Simulation summary

Si2N2O (space group Cmc21), (010) surface, 8.3 Å film by PBEsol -> average nearest-neighbor distance 1.649 Å, distance between the top and bottom atomic planes of the slab 6.973 Å, minimum nearest-neighbour distance 1.611 Å
CuO (space group P42/mmc), (101) surface, 5.1 Å film by MACE-MPA-0 (machine-learned potential) -> surface energy γ 0.41 J m⁻²